Simulation summary

When BaNiSn$_{2}$Ge (I4mm) is calculated with PBEsol, the ΔE$_{f}$ is -0.54 eV per atom.
When Ga$_{3}$As$_{2}$Sb (Cm) is calculated with CHGNet 0.3.0 (machine-learned potential) (remark: without LO-TO splitting), the highest optical phonon frequency at Γ is 153 cm⁻¹.
We ran LAK on Ga3BAsBi3 (Cm) and found that its D(E) averaged from about 0.4 eV below to about 0.4 eV above E$_{F}$ is 0.049 states/eV per atom.
When Ti3MoCuNi (I4/mmm) (+2% biaxial strain in the (110) plane) is calculated with EAM (force field) (remark: doubtful: it relaxed to a cell whose proportions differ from the given one's by over 8%), the E$_{strain}$ is 5.191 meV atom⁻¹ and the average in-plane stress (σ$_{xx}$ + σ$_{yy}$)/2 (tensile > 0) is 2.719 GPa.
We ran r2SCAN+D4 on Ba2SrH3O3Br3 (R3) and found that its conduction-band effective mass is 0.39 m_e.
We ran PET-OMat-S (machine-learned potential) on TiV$_{2}$MoN$_{4}$ (P3m1) (remark: without LO-TO splitting) and found that its highest optical phonon frequency at Γ is 652 cm⁻¹.
We ran HSE06 on BeZn$_{2}$Ge$_{3}$As$_{6}$ (C2) (remark: doubtful) and found that its computed minimum vertical band gap is 0.536 eV.
When InAl3P3As (P3m1) (on the lattice of InGa3P3As) is calculated with PET-MAD-S 1.6 (machine-learned potential), the min. optical phonon freq. at Γ (imag. as negative) is 57.36 cm⁻¹.
We ran SevenNet-l3i5 (machine-learned potential) on NaZnSO$_{4}$F (C2/c) (remark: without LO-TO splitting) and found that its highest optical phonon frequency at Γ is 1063 cm⁻¹.
We ran PBEsol on CsRbAuP (P2$_{1}$/m) (remark: doubtful) and found that its static dielectric constant ε$_{0}$ is 14.3.
We ran r²SCAN on LiAlTe$_{2}$ (lithium aluminum telluride) (P-3m1) and found that its volume per atom is 24.3 Å3/atom.
We ran mBEEF on K$_{2}$IBr$_{3}$ (C2/m) and found that its volume per atom is 41.6 Å3/atom.
When SrPdTe (I4$_{1}$md) is calculated with r²SCAN (remark: without LO-TO splitting), the highest optical phonon frequency at Γ is 169 cm⁻¹.
We ran SevenNet-0 (machine-learned potential) on FeMn$_{4}$ (I4/m) (remark: not the ground state) and found that its C$_{44}$ is 144.3 GPa, its polycrystalline Poisson's ratio ν (Hill average) is 0.366, its longitudinal sound velocity v$_{l}$ (polycrystalline) is 6.415 km/s, its polycrystalline shear wave velocity is 2.952 km/s and its Debye temperature Θ$_{D}$ from the average sound velocity is 448.9 K.
We ran optB88-vdW on Ruddlesden-Popper Ba2SnO4 (I4/mmm) (+4.5% shear strain between [001] and [100]) and found that its E$_{strain}$ is 4.492 meV atom⁻¹ and its σ$_{shear}$ is 1.920 GPa.
We ran r²SCAN on K$_{2}$EuCdBiSb (I2$_{1}$2$_{1}$2$_{1}$) and found that its net magnetization is 1.16 μB per atom.